Zr₃Ru₃Ge₂Si (P6̄2m) | DFT-PBEsol | V/N: 15.9 A^3/atom
Cs2RbHg12As9 (Cmmm) | DFT-HSE06 | calculated electronic band gap: 0.00 eV
BaZrNi₂Sb₂ (R3m) | DFT-PBEsol | V/N: 22.9 A^3/atom
Rb₂CsRhF₆ (Fm3̄m) | DFT-HSE06 | V/N: 21.1 A^3/atom
Ta₂W₄C₃N₃ (P3m1) | PET-OMat-S (machine-learned potential) (remark: without LO-TO splitting) | maximum zone-center phonon frequency (no LO-TO splitting): 722 1/cm
ordered Cs₀.₄Na₀.₆Br (C2/m) | DFT-HSE06 | calculated electronic band gap: 5.04 eV
Pb₃CdSe₂Te₂ (R3̄m), -1.5% biaxial strain in the (11-20) plane | DFT-PBEsol | reciprocal of the direction-averaged inverse hole effective mass: 0.388 m_0 | strain energy: 3.174 meV/atom | half-trace of the in-plane stress tensor (compression negative): -1.157 GPa
ZrRuCoAl (F4̄3m) | DFT-PBEsol | V/N: 14.3 A^3/atom